When tetragonal SnGa$_{2}$CdP$_{4}$ (I$\bar{4}$2m, no. 121) is calculated with HSEsol, the calculated lowest direct bandgap is 1.70 eV, the bandgap calculated with spin–orbit coupling (SOC) is 1.66 eV, the calculated density is 4.62 g/cm3 and the ΔE vs. competing phases is 26 meV atom⁻¹.

We ran r2SCAN meta-GGA on Ca2AlVO5 (Ima2) and found that its highest magnetic moment on any atom is 1.40 Bohr magnetons, its μ$_{0M}$ is 0.00 T and its energy gain of the FM state over the most stable alternative spin configuration is -23 meV per magnetic atom.

When orthorhombic SnPdZr (Pnma, no. 62) is calculated with r2SCAN meta-GGA, the net spin moment is 0.00 Bohr magnetons per atom.

We ran r2SCAN meta-GGA on orthorhombic AlRhPr (Pnma, no. 62) and found that its ΔH$_{f}$ is -0.84 eV per atom.